1. HgBeS2 [P-4m2]: HSE06 calculated VBM–CBM gap 2.08 eV
2. CsCaTbCl₆ [P312]: HSE06 (remark: 4f levels left out) calculated VBM–CBM gap 6.95 eV
3. FrOH·H₂O [Cmc2₁]: HSE06 calculated VBM–CBM gap 5.49 eV
4. C₁₈H₂₂N₈O₂S₂ [P1̄]: HSE06 calculated VBM–CBM gap 4.19 eV
5. KEuHgBi [F4̄3m]: HSE06 calculated VBM–CBM gap 0.95 eV
6. TiRhAs [Pnma]: HSE06 calculated VBM–CBM gap 0.00 eV
7. Rh₆Ga₅Al [Immm]: r2SCAN calculated VBM–CBM gap 0.00 eV
8. Li₇Sr₂CuN₄ [Imm2]: HSE06 calculated VBM–CBM gap 1.40 eV
9. LiTlSnF₄ [P2₁/m]: HSE06 calculated VBM–CBM gap 3.74 eV
10. Mg₂FeRuO₆ [R3]: HSE06 calculated VBM–CBM gap 2.49 eV
11. Li₂CePuF₈ [I4̄]: HSE06 calculated VBM–CBM gap 3.71 eV
12. Y₇Ni₂Se₂ [Imm2]: r2SCAN calculated VBM–CBM gap 0.00 eV
13. MgCuP [P4/nmm]: HSE06 calculated VBM–CBM gap 0.67 eV
14. Ca₂GeN [Cmcm]: r2SCAN calculated VBM–CBM gap 0.00 eV
15. HfPd5Al [P4/mmm]: r2SCAN calculated VBM–CBM gap 0.00 eV
16. AgCuF3 [P63/mmc]: HSE06 calculated VBM–CBM gap 2.83 eV
17. Rb₂BaOsO₄ [I4̄]: HSE06 calculated VBM–CBM gap 1.54 eV
18. Li2PbF6 [P-31m]: r2SCAN calculated VBM–CBM gap 3.91 eV
19. Co₂Pd₃ [R3̄m]: r2SCAN calculated VBM–CBM gap 0.00 eV
20. NaNiPaTe₃ [P2₁/m]: r2SCAN+rVV10 calculated VBM–CBM gap 0.00 eV
21. wurtz-kesterite Cu₂ZnSiS₄: HSE06 calculated VBM–CBM gap 3.06 eV [experiment: Cu2ZnSiS4 (orthorhombic, wurtzite-derived, Pmn21): band gap 3.04 eV]
22. CsSrGaS₃ [Cmcm]: HSE06 calculated VBM–CBM gap 2.83 eV
23. RbLiMo₃O₁₀ [Pnma]: HSE06 calculated VBM–CBM gap 4.20 eV
24. C₁₂H₁₅Cl₃NO₅P [P2₁]: HSE06 calculated VBM–CBM gap 5.21 eV
25. RbScGa₂Cl₆ [R3]: HSE06 calculated VBM–CBM gap 3.94 eV
26. ZrTa₂W [P4/mmm]: r2SCAN calculated VBM–CBM gap 0.00 eV
27. Cs3AuSe2 [R-3c]: HSE06 calculated VBM–CBM gap 2.86 eV
28. AgMnS₂ [P1̄]: HSE06 calculated VBM–CBM gap 0.67 eV
29. HfZr₂Rh₄As₄ [Pm]: HSE06 calculated VBM–CBM gap 0.00 eV
30. Y3BiO3 [C2/m]: HSE06 calculated VBM–CBM gap 0.71 eV
31. CsCuZnS₂ [Cmme]: r2SCAN+rVV10 calculated VBM–CBM gap 2.25 eV
32. NaTlF₄ [P4/mmm]: HSE06 calculated VBM–CBM gap 3.95 eV